Calculated properties

r²SCAN with semicore states predicts that an O atom (bonded to 1 In and 3 Zn at 1.94 to 2.21 Å) in amorphous In-Ga-Zn-O (In:Ga:Zn = 2:1:3) (non-defective cell, melt-quench realization 7) (remark: such values missed their lab check; a learned potential made the glass) has a C_Q(¹⁷O) of -2.04 MHz.
HSE06-D3(BJ) on r²SCAN+rVV10 geometries gives a bilayer of SnSSe (S-Sn-Se from the bottom) on ZrS<sub>2</sub> in AbC AcB stacking (stacking sequence read from the bottom up, capital letters denote anions, lattice-matched by strain) (remark: not checked against measurements) an electrostatic potential difference (vacuum above minus vacuum below) of 319.6 mV.
r²SCAN molecular dynamics predicts that the N PKA in BN (hexagonal BN structure, atom with 3 B neighbours, 192 atoms at 0 K, lattice from r2SCAN+rVV10, recoil direction [-0.1 -0.52 0.62 1] (77° from a bond), passing 1.2 Å from the B atom 3.0 Å along the path, one run with a 24.8 eV recoil) has an instantaneous KE of the primary recoil (t = 25.64 fs) of 3.01 eV, an instantaneous KE of the primary recoil (t = 38.74 fs) of 2.09 eV, an instantaneous KE of the primary recoil (t = 58.81 fs) of 0.33 eV, an instantaneous KE of the primary recoil (t = 88.11 fs) of 0.51 eV and an instantaneous KE of the primary recoil (t = 130.6 fs) of 0.31 eV.
r²SCAN on r²SCAN+rVV10 geometries gives an F atom (bonded to N, and to Hf of the surface) of intact adsorbed NF3 on clean monoclinic HfO<sub>2</sub>(001) surface (adsorption density 0.95 nm⁻²) (remark: the surface is metastable, as it has a lower form; at best metastable, as a reacted form is lower) a ground-state Bader charge of F of -0.41 e.
r2SCAN gives a free-standing 0.98 nm diameter [2-1-10] nanowire of Pt2Al3 (space group P-3m1) (20 atoms per repeat, as Al12Pt8) (remark: partly reconstructed from the ideal cut) an average bond length change upon relaxation from the ideal cut of -0.7 % and a maximum internuclear distance across the wire of 9.7 Å.
r²SCAN molecular dynamics predicts that the Ga PKA in ordered In<sub>0.5</sub>Ga<sub>0.5</sub>As (zinc blende with CuAu-type order, bonded to 4 As, 144-atom cell at 0 K, knock-on along [0.79 -1 -0.08], 30° off the nearest bond, miss distance 0.6 Å at the Ga atom 4.1 Å ahead, one trajectory, 13.1 eV recoil) has an instantaneous KE of the primary recoil (t = 59.08 fs) of 3.36 eV, an instantaneous KE of the primary recoil (t = 89.02 fs) of 1.24 eV, an instantaneous KE of the primary recoil (t = 128.94 fs) of 0.57 eV, an instantaneous KE of the primary recoil (t = 196.44 fs) of 0.23 eV, an instantaneous KE of the primary recoil (t = 293.42 fs) of 0.07 eV and an instantaneous KE of the primary recoil (t = 435.81 fs) of 0.03 eV.
transition-state theory with Eckart tunneling on ωB97M-V//ωB97X-D3(BJ) gives the ligand redistribution NbHCl<sub>4</sub>(g) + SiH<sub>4</sub>(g) → NbH<sub>2</sub>Cl<sub>3</sub>(g) + SiH<sub>3</sub>Cl(g) (remark: not checked against measurements) a log10 k at 100 °C (high-pressure limit, k in cm³ molecule⁻¹ s⁻¹) of -25.2, a log10 k at 200 °C (high-pressure limit, k in cm³ molecule⁻¹ s⁻¹) of -22.7, a log10 k at 300 °C (high-pressure limit, k in cm³ molecule⁻¹ s⁻¹) of -21.1 and a log10 k at 400 °C (high-pressure limit, k in cm³ molecule⁻¹ s⁻¹) of -19.9.
ωB97M-V/SMD//B3LYP-D4 gives Si-N bond breaking by H2O (aqueous, Si3N4 cluster model SiF<sub>3</sub>-N(SiH<sub>3</sub>)<sub>2</sub>) (no added explicit waters, c(etchant) = 1 mol dm⁻³, via an associative pathway) (remark: this method missed its lab check; ωB97M-V's Si-N barriers are far below those from measured etch rates) a Gibbs energy of activation at 25 °C taken as the largest increase from the reactants or any preceding minimum of 113.9 kJ/mol and a log10 k (Eyring, per bond, k in s⁻¹, 25 °C, pure water) of -7.2.
r2SCAN predicts that an O atom (bonded to 2 In and 2 Zn; 3.77 Å from the defect) at an O vacancy (charge +2; the missing O was bonded to 5 Zn; nearest metals Zn at 2.0 Å, Zn at 2.1 Å, Zn at 2.1 Å, Zn at 2.5 Å and Zn at 2.5 Å) in amorphous In-Zn oxide (In:Zn = 1:2) (remark: such values missed their lab check; a learned potential made the glass; includes a lasting rearrangement of the glass) has a C_Q(¹⁷O) of -2.65 MHz and an asymmetry parameter of the nuclear quadrupole interaction of 0.86.
rev-vdW-DF2 gives the SiH<sub>3</sub>Cl* → SiH<sub>3</sub>* + Cl* step on a RhSi(011) surface (MnP type, b < a < c) terminated by Si and precovered with 12.6 Si atoms per nm² (supercell area of 1.58 nm²) (remark: not checked against measurements; the surface itself rearranges; the search may have missed a lower arrangement of the layer) a reaction energy for separately adsorbed reactants and products of -0.81 eV.
RPBE//rev-vdW-DF2 gives adsorbed CH<sub>3</sub>O on Al/Cu-terminated θ-CuAl<sub>2</sub>(101) (supercell area of 1.41 nm²) (remark: not checked against measurements; the surface itself rearranges) an adsorbate formation energy, averaged over all adsorbates at 4.3/nm², with respect to CH<sub>4</sub>(g), H<sub>2</sub>O(g) and H<sub>2</sub>(g) of 0.50 eV, an adsorbate formation energy, averaged over all adsorbates at 5.7/nm², with respect to CH<sub>4</sub>(g), H<sub>2</sub>O(g) and H<sub>2</sub>(g) of 0.54 eV and an adsorbate formation energy, averaged over all adsorbates at 8.5/nm², with respect to CH<sub>4</sub>(g), H<sub>2</sub>O(g) and H<sub>2</sub>(g) of 0.79 eV.
PBEsol on r²SCAN geometries gives the recoil ejection of AlF from the surface of F-covered AlN(0001), θ = 0.75 per top Al atom (outward-normal kick to the whole AlF group incl. shared ligands, 3 Al-N and 1 F-Al bonds to the surface, Al 1.81 Å below the highest atom, 1.00 nm² cell, 0 K) (remark: not checked against measurements) an energy required to fully detach neutral AlF without re-optimisation of either fragment of 9.93 eV.
r²SCAN on HSE06 geometries predicts that an Al–Si defect pair (Al<sub>Ge</sub>–Si<sub>Ge</sub>) in alpha-quartz GeO<sub>2</sub> (space group P3<sub>1</sub>21) (charge +1, spin 1, about C1 symmetry, nucleus: O with 1 Si at 1.60 Å and 1 Ge at 1.76 Å, 4.94 Å from the atom with the most spin) (remark: in a test radical the isotropic part was over 25% off the all-electron value) has an isotropic hyperfine interaction with the oxygen-17 nucleus of -5.29 MHz and an A<sub>dip</sub>(¹⁷O) (A∥ = A<sub>iso</sub> + 2A_dip) of -6.78 MHz.
rev-vdW-DF2 predicts that the band of the symmetric C-H stretch of CH3 bonded to Si (2 modes per cell) at the reacting site after the step O-H* + SiMe3(NEt2) → O-SiMe2(NEt2)* + CH4 on α-cristobalite SiO<sub>2</sub>(101) slab bearing 4.9 single silanols (≡Si-OH) per square nanometer of surface (1.6 nm² surface cell) (remark: such values missed their lab check in r2SCAN+rVV10; the product may have lower forms) has an intensity-weighted average harmonic wavenumber of 2939 1/cm.
r2SCAN gives a Ga atom (neighbours O at 1.79, 1.83, 1.83 and 1.87 Å; nearest metal Zn at 3.07 Å) in amorphous In-Ga-Zn oxide (In:Ga:Zn = 5:1:3) (defect-free, quenched sample 5) (remark: not checked against measurements; a learned potential made the glass) a Ga 1s binding energy shift in the initial-state approximation, relative to the Ga mean in the pristine film of -0.42 eV.
LC-ωPBE-D3(BJ)/SMD//B3LYP-D4 predicts that aqueous acid attack by H<sub>3</sub>O⁺ on cluster-modeled low-k organosilicate (Si(CH<sub>3</sub>)(OH)<sub>2</sub>-OSiH<sub>3</sub>) with hydrolytic Si-O bond rupture (associative attack at 1 molar etchant, with 6 more water molecules included explicitly) (remark: this method missed its lab check; probably too high, as the hydronium must stay beside the bond) has a Gibbs energy of activation at 25 °C taken as the largest increase from the reactants or any preceding minimum of 78.6 kJ/mol and a lg(k/s⁻¹) per bond from Eyring theory at 25 °C and c(etchant) = 1 mol/L of -1.0.